According to GGA-PBEsol, HfVS₄ (space group Pc) has a formation energy of -1.1 eV per atom.

According to DFT-LDA, nickel dioxide (NiO₂) (space group P6₃/mmc) has a formation energy of -1.0 eV per atom.